A Ga atom (bonded to 4 O; 3.53 Å from the defect) at an O vacancy holding two H (charge 0; as two H on metals; the missing O was bonded to 2 In and 1 Ga; nearest metals In at 2.0 Å, Ga at 2.0 Å, In at 2.9 Å, Ga at 3.6 Å and Ga at 3.9 Å) in InGaZnO4 (amorphous) was studied in HSE06 on r²SCAN geometries (remark: such values missed their lab check; a learned potential made the glass; includes a lasting rearrangement of the glass; the sign means little, as η is near 1), where its nuclear quadrupole coupling constant C_Q of ⁷¹Ga equals 16.7 MHz.